Calculated properties

Compound & System & Functional & Minimum Br-Ir distance between adsorbate Br and surface Ir [Å] \\
\hline
atomic Br adsorbed on Ir(111), with a quarter layer of O in fcc hollows (2×2) & coverage 0.98 per nm² & r2SCAN+rVV10 & 2.43 \\